DFT results

When ordered RhIn0.75Ga0.25 (P4/mmm) is calculated with r2SCAN+rVV10, from the Fermi surface, the direction-averaged plasma frequency is 4.99 eV.
When ordered Hf0.375Zr0.625N (P-6m2) is calculated with DFT (r2SCAN), the E_f is -1.92 eV/atom.
We ran DFT (r2SCAN) on a (01-13)-oriented surface of Fe7Co2 (P-3m1) and found that its work function Φ is 4.90 eV.
When Ti5CuBi3 (P63/mcm) is calculated with revTPSS, the V/N is 18.3 Å³/atom.
When Ba2Bi3 (Immm) is calculated with DFT (r2SCAN), the E_f is -0.94 eV/atom.
We ran DFT (r2SCAN) on a (1 0 4)-oriented surface of EuIr2Si2 (I4/mmm) and found that its surface energy σ is 1.67 J m-2.
When a (2 1 0)-oriented surface of Cd2Si2As3P (C2) is calculated with DFT (r2SCAN), the surface energy σ is 0.70 J m-2.
When HfRh2 (Pnma) is calculated with DFT (r2SCAN), the total magnetic moment per atom is 0.00 μB per atom.
When Bi3FeO7 (C2221) is calculated with hybrid DFT (HSE06), the calculated lowest direct bandgap is 0.22 eV.
We ran r2SCAN+rVV10 on a (1 1 2)-oriented surface of CuN3 (I41/amd) (remark: perhaps lowered by a distortion) and found that its surface energy σ is 0.30 J m-2.
When La2SnO (P4/nmm) is calculated with r2SCAN+rVV10, the E_f is -2.12 eV/atom.
We ran Boltzmann equation in r2SCAN on Y2FeSbO7 (Imma) and found that its proportion of κL due to wave-like phonon tunnelling at 300 K (Boltzmann equation, r2SCAN) is 30.08 % and its mean relative phonon linewidth at 300 K (BTE, r2SCAN) is 6.78 %.
When LiAlSe2 (I-42d) is calculated with r2SCAN+rVV10, the theoretical density is 3.48 g/cm3, the energy relative to competing phases is -92 meV atom⁻¹ and the cohesion energy is 3.94 eV/atom.
When Nb3Te2 (I4/mmm) is calculated with G0W0 from r2SCAN, the G0W0 electron lifetime at 2 eV is 6.6 fs, the electron IMFP at 2 eV (G0W0) is 1.94 nm, the electron IMFP at 5 eV (G0W0) is 0.7 nm, the G0W0 quasiparticle lifetime of holes 2 eV below the Fermi level is 6.3 fs and the G0W0 hole inelastic mean free path at 2 eV is 1.9 nm.
We ran r2SCAN, with a whole hole on Li3Bi5(PO4)6 (P1) (element: P, hole: whole) and found that its energy of the first inflection in the phosphorus K-edge XANES in the full core-hole (FCH) approximation is 2149.7 eV, its position of the first P K-edge XANES peak (full core hole) is 2152.9 eV, its full-core-hole (FCH) P 1s photoabsorption cross section at the lowest-energy peak is 0.579 Mb and its P K-edge XANES main peak position with a full core hole is 2152.9 eV.
We ran Boltzmann equation in the hybrid HSE06 on kesterite-type Cu2ZnSiTe4 (temperature: 300) and found that its average κL at 300 K (HSE06, BTE) is 6.15 W/m-K, its HSE06 lattice thermal conductivity along the least conductive direction at 300 K is 6.05 W/m-K, its lattice thermal conductivity anisotropy κ_max/κ_min at 300 K (HSE06) is 1.05, its mean phonon Γ/ω (HSE06, 300 K) is 1.3 % and its κC/(κP + κC) at 300 K (phonon BTE, HSE06) is 1.41 %.